Task: estimate the HSE06 ΔSCF on r2SCAN+rVV10 geometries result for a C atom (bonded to H, O and 2 C) of intact adsorbed iPrOH on bare In0.5Ga0.5As(110) (coverage 0.69 per nm²) (remark: its lab check passed, but had no case like this; the alloy is an ordered stand-in).
Answer: C 1s core ionization energy (relative to the vacuum level of the surface with no adsorbate, calibrated using one experimental peak) 291.93 eV

Task: estimate the r²SCAN result for a Ga atom (bonded to 4 O; 2.89 Å from the defect) at an O vacancy (charge +2; the missing O was bonded to 2 Ga and 1 Zn; nearest metals Zn at 2.5 Å, Ga at 2.9 Å, Ga at 2.9 Å, Zn at 2.9 Å and Ga at 3.1 Å) in amorphous GaZnO_x (Ga/Zn = 1/1) (remark: such values missed their lab check; a learned potential made the glass; includes a lasting rearrangement of the glass; the sign means little, as η is near 1).
Answer: C_Q(⁷¹Ga) -22.3 MHz and asymmetry ηQ of the quadrupole coupling tensor 0.91

Q: What does RPBE//rev-vdW-DF2 give for the reaction CH3OH* → CH2OH* + H* on Mo(110) precovered with 3.6 PF3 per nm² (1.12 nm² cell) (remark: not checked against measurements)?
A: The ΔE_rxn (species adsorbed separately) is -0.30 eV.

Q: What does RPBE on r2SCAN geometries give for the recoil ejection of HfCl4 from the surface of rearranged form of bare monoclinic HfO2(001), then modified (O replaced by 2 Cl: 5.7 per nm²) (kick along the outward normal to the group HfCl4 as a whole with ligands that it shared with its neighbours, which has 1 Hf-O and 2 Cl-Hf bonds to the surface and whose Hf lies 1.98 Å below the highest atom, 1.06 nm² cell at 0 K) (remark: not checked against measurements)?
A: The unrelaxed removal energy of neutral HfCl₄ (all atoms fixed) is 2.40 eV.

Task: estimate the RPBE on rescaled r2SCAN geometries result for a free-standing 0.58 nm diameter [2-1-10] nanowire of Pd2Al3 (space group P-3m1) (7 atoms per repeat, as Al4Pd3).
Answer: density of states at the Fermi level 0.605 states/(eV atom)

Task: estimate the r²SCAN result for an In atom (bonded to 5 O; 2.64 Å from the defect) at an O vacancy holding two H (charge 0; as one H on metal and a hydroxyl; the missing O was bonded to 3 In; nearest metals In at 2.0 Å, In at 2.2 Å, In at 2.3 Å, Zn at 3.0 Å and In at 3.2 Å) in amorphous-phase InGaZnO₄ (remark: such values missed their lab check, which had only other elements; a learned potential made the glass; includes a lasting rearrangement of the glass).
Answer: C_Q(¹¹⁵In) -206 MHz and asymmetry ηQ of the quadrupole coupling tensor 0.80

Q: What does r2SCAN+rVV10 give for the band of the antisymmetric N-C stretch of CH3 bonded to N (mixed with the rock of CH3 bonded to N; one mode per cell) at the reacting site before the step O-H* + (O)2Hf(C5H5)(NMe2)* → (O)3Hf(C5H5)* + HNMe2 (earlier: HfCp(NMe2)3 binds at O-H and loses NMe2 as HNMe2, then the grafted group loses NMe2 as HNMe2 to another O-H) on amorphous SiO₂ with a surface OH density of 4.1 nm⁻² (1.5 nm² cell) (remark: such values missed their lab check in r2SCAN+rVV10; one small patch, and a learned potential made the glass)?
A: The harmonic frequency is 1158 1/cm and the ν̃_harm with H replaced by ²H is 1150 1/cm.

Task: estimate the PBEsol result for a 4-atom Ni cluster on monolayer MoTe2 (lowest form found, unreacted with the surface) (remark: the same calculation in r2SCAN+rVV10 missed its lab check; an atom lies within the surface; rests on an intact structure that is metastable against reacting with the surface; the flat form isn't level).
Answer: energy per atom relative to the bulk metal 1.06 eV, Eb = (E_slab + n E_atom − E_cluster/slab)/n 4.40 eV and E_frag (2 + 2 atoms, fragments adsorbed) 0.64 eV